Simulation summary

According to r²SCAN, an O atom (bonded to 1 Ga and 2 Zn; 3.23 Å from the defect) at interstitial H (charge -1; as H on metal; nearest metals Zn at 1.7 Å, Zn at 1.7 Å, Ga at 3.3 Å, Zn at 3.5 Å and In at 3.7 Å) in low-density a-InGaZnO₄ model with ρ = 5.53 g·cm⁻³ (remark: not checked against measurements; a learned potential made the glass; usually not the lowest form at this charge; without the cell's charged background, about 0.2 eV higher per unit of positive charge; with the core hole its sign may differ) has an initial-state O 1s binding-energy shift (relative to its element's mean in the defect-free film) of -0.07 eV and an initial-state O 1s binding-energy shift (relative to the same atom without the defect) of 0.25 eV.

According to r2SCAN+rVV10, the etch step (*Ge)(*GeH)(*Si)SiH + HF(g) + H2O(g) → (*Ge)(*GeH)(*Si)SiF + H2(g) + H2O(g) (HF replacing H, with H2O as the proton's relay) on 2×1-reconstructed Si₀.₅Ge₀.₅(100) surface, one H per dimer atom (Si site, starting bonds (Å): H 1.49, Si 2.36, Ge 2.40, Ge 2.45, cell 1.22 nm²) (remark: one random arrangement of the alloy) has a zero-point correction to the activation barrier (from the adsorbed state) of -0.07 eV, a zero-point correction to the transition-state energy (relative to the separated reactants) of 0.10 eV, a zero-point correction to the co-adsorption energy of both molecules before reaction of 0.17 eV and a zero-point correction to the reaction energy (from the separated reactants to the separated products) of -0.12 eV.

According to r2SCAN+rVV10, the polar Pca2₁ phase of Hf₀.₅Zr₀.₅O₂ with 3.12 cat.% Mg and compensating vacancies on 1.56% of O sites (epitaxial constraint: polar phase (111), biaxial strain +3%, orientation of lowest energy for this phase, 1 SQS, Zr₁₆Hf₁₅MgO₆₃) has an effective coordination number of Mg of 5.2, a mean bond length of Mg of 2.121 Å, an effective coordination number of Hf of 6.5, a mean bond length of Hf of 2.138 Å, an effective coordination number of Zr of 6.4 and a mean bond length of Zr of 2.151 Å.

At the ωB97M-V//ωB97X-D3(BJ) level, the electron-induced dipolar dissociation of gaseous SnH₂Br₂ into H⁻ and SnHBr₂⁺ (remark: not checked against measurements) shows a thermochemical threshold energy at 0 K of 10.18 eV.

At the LAK on r2SCAN geometries level, an O atom (bonded to 1 In and 3 Zn; 3.06 Å from the defect) at interstitial H (charge +1; as a hydroxyl; nearest metals Zn at 2.5 Å, Zn at 2.6 Å, Zn at 2.6 Å, Zn at 2.7 Å and Zn at 2.7 Å) in amorphous In-Zn oxide (In:Zn = 1:1) (remark: such values missed their lab check; a learned potential made the glass; the structure isn't a minimum in HSE06; includes a lasting rearrangement of the glass) shows a quadrupole coupling C_Q of ¹⁷O of 1.80 MHz.

At the r2SCAN+rVV10 level, EtSH adsorbed on α-cristobalite SiO2(101) with 4.9 single silanols per nm² (adsorbed without dissociation, 0.61/nm²) shows a net Bader charge on the adsorbate of 0.06 e and a vacuum level shift on adsorption of -0.02 eV.

According to ωB97M-V/SMD//B3LYP-D4, the Si–N bond-breaking reaction between HF and Si(OH)₃-NHSiF₃ (silicon nitride in the cluster approximation) under aqueous conditions (3 additional explicit H₂O, etchant at 1 mol L⁻¹, alternative pathway (associative) rather than the lowest found) (remark: this method missed its lab check; ωB97M-V's Si-N barriers are far below those from measured etch rates) has a Gibbs energy barrier at 25 °C (largest rise from the reactants or any minimum reached first) of 57.2 kJ/mol.

According to GGA-PBEsol, W on Al's site next to a vacancy of Al in Al (Fm-3m) (in the lowest form on its migration path) (remark: this method missed its lab check) has a lowest principal value of the elastic dipole (positive if it expands the crystal) of -6.3 eV, a middle principal value of the elastic dipole (positive if it expands the crystal) of -5.3 eV and a highest principal value of the elastic dipole (positive if it expands the crystal) of -5.3 eV.

According to TASK on r2SCAN geometries, ZnO (P63mc) with I on 6.25% of the O sites (2.6×10²¹ cm⁻³) (periodic array of neutral dopants, at the undoped r2SCAN lattice, no spin-orbit coupling) (remark: not checked against measurements) has a number of free electrons per dopant of 1.

According to GGA-PBEsol, diffusion of interstitial chromium in diamond-cubic germanium (path: the lowest for long-range travel, charge +1) (remark: the same calculation in r2SCAN missed its lab check) has a lowest principal value of the saddle's elastic dipole less the ground state's orientation average (positive if it expands the crystal) of 2.3 eV, a middle principal value of the saddle's elastic dipole less the ground state's orientation average (positive if it expands the crystal) of 2.9 eV and a highest principal value of the saddle's elastic dipole less the ground state's orientation average (positive if it expands the crystal) of 2.9 eV.

At the LAK on r2SCAN geometries level, an O atom (bonded to 2 Ga and 1 Zn; 3.95 Å from the defect) at interstitial H (charge -1; as a hydroxyl; nearest metals Ga at 2.4 Å, Ga at 2.4 Å, Ga at 2.5 Å, In at 2.7 Å and In at 2.9 Å) in amorphous phase of In-Ga-Zn-O with 1:4:1 cation stoichiometry (remark: such values missed their lab check; a learned potential made the glass; metals trap two of the electrons, and in HSE06 such forms are almost never as stable as charge +1; includes a lasting rearrangement of the glass; the sign means little, as η is near 1) shows a quadrupole coupling C_Q of ¹⁷O of -5.38 MHz.

According to LAK on r2SCAN geometries, a Zn atom (bonded to 5 O; 3.51 Å from the defect) at interstitial H (charge +1; as a hydroxyl; nearest metals Zn at 2.4 Å, Zn at 2.5 Å, Zn at 2.5 Å, Zn at 2.6 Å and Zn at 2.7 Å) in amorphous In-Zn oxide (In:Zn = 1:5) (remark: such values missed their lab check; a learned potential made the glass; includes a lasting rearrangement of the glass; the sign means little, as η is near 1) has a quadrupole coupling C_Q of ⁶⁷Zn of -9.0 MHz.